compound; symmetry; system; functional; remark; result
RhCo₃Al₄; #123; uniaxial strain ε = +0.75% along [001]; MACE-MPA-0 (machine-learned potential); -; "elastic strain energy 0.436 meV/atom; σ (uniaxial, tension positive) 1.525 GPa"
SnHg₃Se₄; #121; uniaxial strain ε = +2% along [100]; DFT-PBEsol; -; "elastic strain energy 0.463 meV/atom; σ (uniaxial, tension positive) 0.260 GPa"
Au3Ag4; Immm; +2.25% uniaxial strain along [100], other dimensions held; EAM (force field); -; "elastic strain energy 4.774 meV/atom; σ (uniaxial, tension positive) 3.801 GPa"
CB4Cl6O; R3m; +3% shear strain between [11-20] and [0001]; rVV10; -; "elastic strain energy 0.258 meV/atom; τ 0.133 GPa"
Cs₂InF₅; #123; biaxially strained by -0.75% in the (001) plane; SevenNet-0 (machine-learned potential); -; "elastic strain energy 0.253 meV/atom; mean in-plane normal stress in the tension-positive convention -0.219 GPa"
BaSrZrTiO₆; #216; uniaxial strain ε = +1.5% along [001]; DFT-r2SCAN; -; "elastic strain energy 2.402 meV/atom; σ (uniaxial, tension positive) 3.967 GPa"
Tl₂Te; #164; biaxially strained by +1.5% in the (0001) plane; DFT-r2SCAN; -; "elastic strain energy 1.406 meV/atom; mean in-plane normal stress in the tension-positive convention 0.413 GPa"
Ga₂Al₄N₃As₃; #156; +1.6% [1-100] uniaxial strain, lateral dimensions fixed; PET-OMAD-S (machine-learned potential); -; "elastic strain energy 1.664 meV/atom; σ (uniaxial, tension positive) 2.026 GPa"
In₃S₄; #65; uniaxial strain ε = -2% along [010]; DFT-PBEsol; doubtful; elastic strain energy 2.998 meV/atom
BaCrO₄; #88; uniaxial strain ε = -1% along [100]; DFT-r2SCAN; -; "elastic strain energy 0.205 meV/atom; σ (uniaxial, tension positive) -0.285 GPa"
Sn4GeSi3; Cm; +0.8% biaxial strain in the (001) plane; SevenNet-0 (machine-learned potential); -; "elastic strain energy 0.619 meV/atom; mean in-plane normal stress in the tension-positive convention 0.443 GPa"
Ta₃W₁₃; #38; uniaxial strain ε = +2% along [010]; EAM (force field); -; "elastic strain energy 7.220 meV/atom; σ (uniaxial, tension positive) 7.176 GPa"
FeNi₅; #47; +1.12% shear deformation between [001] and [010]; EAM (force field); -; "elastic strain energy 0.513 meV/atom; τ 1.340 GPa"
Zn₃SeTe₂; #21; biaxially strained by -1.5% in the (001) plane; Stillinger-Weber (force field); doubtful: it relaxed to a cell whose proportions differ from the given one's by over 8%; "elastic strain energy 2.902 meV/atom; mean in-plane normal stress in the tension-positive convention -1.283 GPa"
layered perovskite Sr₂Nb₂O₇; #36; uniaxial strain ε = -2.4% along [001]; DFT-r2SCAN; -; "elastic strain energy 4.215 meV/atom; σ (uniaxial, tension positive) -3.991 GPa"
La₂Zr₂O₇; #12; +3% biaxial strain parallel to (001), zero out-of-plane strain; DFT-r2SCAN; -; "elastic strain energy 24.18 meV/atom; mean in-plane normal stress in the tension-positive convention 6.873 GPa"
zeta-FeZn₁₃; -; biaxially strained by -1.2% in the (001) plane; DFT-r2SCAN; doubtful; elastic strain energy 2.434 meV/atom
Al₃B₃N₃SbP₂; #157; biaxially strained by +0.75% in the (0001) plane; PET-OMat-S (machine-learned potential); -; "elastic strain energy 1.463 meV/atom; mean in-plane normal stress in the tension-positive convention 2.526 GPa"
Mn3CoNi4; P4/mmm; +3% biaxial strain in the (001) plane, other dimensions held; DFT-PBEsol; doubtful; elastic strain energy 21.82 meV/atom
Ga₅PAs₄; #44; biaxially strained by -1.5% in the (001) plane; PET-OMat-S (machine-learned potential); -; "elastic strain energy 3.568 meV/atom; mean in-plane normal stress in the tension-positive convention -1.672 GPa"
Sr2TaNO3; Immm; +3% biaxial strain in the (001) plane, other dimensions held; N12; -; "elastic strain energy 25.91 meV/atom; mean in-plane normal stress in the tension-positive convention 9.263 GPa"
cubic BaTiO₃; #221; +3% shear deformation between [001] and [110]; DFT-PBEsol; -; "elastic strain energy 4.403 meV/atom; τ 3.756 GPa"
Te; #152; +3.6% shear deformation between [11-20] and [1-100]; WC; -; "elastic strain energy 2.759 meV/atom; τ 0.763 GPa"
YAlCl₆; #5; +2% biaxial strain parallel to (001), zero out-of-plane strain; r2SCAN+D3(BJ); -; "elastic strain energy 3.365 meV/atom; mean in-plane normal stress in the tension-positive convention 1.256 GPa"
K₂LiAg₃V₂O₈; #81; biaxially strained by -1% in the (001) plane; DFT-r2SCAN; -; "elastic strain energy 0.415 meV/atom; mean in-plane normal stress in the tension-positive convention -0.468 GPa"
CsCl-type CoSi; -; biaxially strained by -3% in the (001) plane; r2SCAN-L; doubtful; elastic strain energy 0.780 meV/atom
Nb₄V₂Mo₃; #164; biaxially strained by -2% in the (0001) plane; SevenNet-l3i5 (machine-learned potential); -; "elastic strain energy 6.544 meV/atom; mean in-plane normal stress in the tension-positive convention -3.303 GPa"
Te₃As₄; #166; biaxially strained by -2.4% in the (0001) plane; r2SCAN+D3(BJ); -; "elastic strain energy 8.748 meV/atom; mean in-plane normal stress in the tension-positive convention -2.114 GPa"
anti-CdI2-type Ta₂C; -; biaxially strained by -1.5% in the (11-20) plane; PET-OMat-S (machine-learned potential); -; "elastic strain energy 9.956 meV/atom; mean in-plane normal stress in the tension-positive convention -7.828 GPa"
Pb₇S₅Se₂; #12; biaxially strained by +1.5% in the (001) plane; PET-MAD-S 1.6 (machine-learned potential); -; "elastic strain energy 3.033 meV/atom; mean in-plane normal stress in the tension-positive convention 1.168 GPa"
TaNb₂Mo₃; #10; -1.5% biaxial strain parallel to (001), zero out-of-plane strain; PET-MAD-S 1.6 (machine-learned potential); -; "elastic strain energy 8.118 meV/atom; mean in-plane normal stress in the tension-positive convention -5.240 GPa"
FePt₂Ni; #123; +4.5% shear deformation between [110] and [001]; EAM (force field); -; "elastic strain energy 7.030 meV/atom; τ 3.942 GPa"